Simulation summary

[SCAN+rVV10] In3S4 [I4_1/amd], substitutional Ga on the In site (6-fold site), 1 in 12 (remark: doubtful: it includes the strain energy of another functional's geometry): substitution energy = 0.23 eV
[r²SCAN+rVV10] HfNiSi3 [Cmmm]: density of states within about 0.2 eV of the Fermi energy = 0.189 states/eV per atom
[HSE06 hybrid DFT] NaF3 (11-20) [R-3m], 3.7 Å film: γ_surf = 0.20 J/m2
[GGA-PBEsol] VZr2C [P6_3/mmc]: elastic stiffness coefficient c13 = 89.39 GPa, elastic stiffness coefficient c33 = 176.7 GPa, elastic stiffness coefficient c44 = 26.37 GPa, highest spin magnetic moment among all atomic sites = 1.104 μ_B, ν (Hill average) = 0.367, longitudinal sound velocity vl (polycrystalline) = 5.381 km/s
[HISS] ZnNiY2O6 [R-3]: computed electronic band gap = 3.24 eV
[r2SCAN meta-GGA] NbGe2 [P3_212], substitutional Mo on the Nb site, 1 in 9: a-axis lattice constant = 4.963 Å, c lattice constant = 6.763 Å, ⟨dNN⟩ (dopant site, 10-fold coordination) = 2.773 Å, relative change in mean atomic volume = -0.777 %
[HLE16] yavapaiite-type SrGeP2O8 [C2/m], substitutional Si on the P site, 1 in 8: net magnetic moment of the simulation cell (spin only) = 0.999 μ_B, highest spin magnetic moment among all atomic sites = 0.719 μ_B
[DFT-LDA] FeSbTe [P21/c], (001) surface, 5.9 Å film: magnetization M = 0.41 μ_B/atom
[MACE-MPA-0 (machine-learned potential)] Ga4AuZn3Mg2Sr2 [Cm]: formation energy = -0.39 eV/atom
[DFT-LDA] Co2HgCuS4 [P2/m] (remark: doubtful: it includes the strain energy of another functional's geometry): enthalpy of mixing ΔH_mix from the R-3m end members HgCoS2 and CuCoS2 = 16.07 meV atom⁻¹
[HSE06 hybrid DFT] Zn4MgS4Se [Imm2], substitutional Ga on the Mg site, 1 in 5 (remark: doubtful: the cell isn't fully relaxed): computed largest spacing between adjacent energy levels near the Fermi level = 2.241 eV, computed E_gap (HOMO-LUMO) = 0.371 eV, net magnetic moment of the simulation cell (spin only) = 1 μ_B, highest spin magnetic moment among all atomic sites = 0.273 μ_B
[HISS] Y4GeBiSe2 [P2/m]: density of states within about 0.4 eV of the Fermi energy = 0.231 states/eV per atom